Calculations on InVC2 (space group P6_3mc) with PET-OMat-S+D3(BJ) (machine-learned potential) yield a Hill-averaged shear modulus GH of 38.15 GPa, an isotropic Young's modulus in the Voigt–Reuss–Hill (VRH) scheme of 105.5 GPa, an elastic stiffness coefficient c11 of 226.6 GPa, an elastic stiffness coefficient c12 of 142.1 GPa, an elastic stiffness coefficient c13 of 94.55 GPa and an elastic stiffness coefficient c33 of 242.3 GPa.